At the dielectric-dependent PBE0 level, amorphous Ta0.8Nd0.2O2.3 on GaN (remark: a learned potential made the glass; 4f levels left out) shows a calculated forbidden gap width of the dielectric of 5.636 eV.

According to dielectric-dependent PBE0, the monolayer WS2/a-Al0.5Ga0.5O0.91N0.39 interface (remark: a learned potential made the glass; this method failed its lab check) has a calculated forbidden gap width of the dielectric of 4.278 eV.

According to dielectric-dependent PBE0, the GaN/a-In2Ti2O7 interface (remark: a learned potential made the glass) has a calculated forbidden gap width of the dielectric of 4.403 eV.

According to dielectric-dependent PBE0, amorphous Ta0.8Nb0.2O2.5 on GaN (remark: a learned potential made the glass) has a calculated forbidden gap width of the dielectric of 5.539 eV.

At the dielectric-dependent PBE0 level, the 4H-SiC/a-Si0.9Zr0.1O2 interface (remark: a learned potential made the glass) shows a calculated forbidden gap width of the dielectric of 9.391 eV.

According to dielectric-dependent PBE0, amorphous Zr0.7Nb0.3O1.31N0.56 on GaN (remark: a learned potential made the glass) has a calculated forbidden gap width of the dielectric of 3.419 eV.

According to dielectric-dependent PBE0, the SiGe/a-Ti0.8Si0.2O2 interface (remark: a learned potential made the glass; this method failed its lab check) has a calculated forbidden gap width of the dielectric of 5.257 eV.

At the dielectric-dependent PBE0 level, amorphous Si0.8Tm0.2O1.9 on In2AsP (remark: a learned potential made the glass; this method failed its lab check; 4f levels left out) shows a calculated forbidden gap width of the dielectric of 8.407 eV.

According to dielectric-dependent PBE0, the 4H-SiC/a-Tm2Zr2O7 interface (remark: a learned potential made the glass; 4f levels left out) has a calculated forbidden gap width of the dielectric of 5.835 eV.

According to dielectric-dependent PBE0, the 4H-SiC/a-In0.6Pr0.4O1.5 interface (remark: a learned potential made the glass; 4f levels left out) has a calculated forbidden gap width of the dielectric of 3.591 eV.

According to dielectric-dependent PBE0, the 4H-SiC/a-Zr0.8Al0.2O1.9 interface (remark: a learned potential made the glass) has a calculated forbidden gap width of the dielectric of 5.797 eV.

According to dielectric-dependent PBE0, the monolayer MoTe2/a-Ti0.9Sc0.1O1.95 interface (remark: a learned potential made the glass; this method failed its lab check) has a calculated forbidden gap width of the dielectric of 4.767 eV.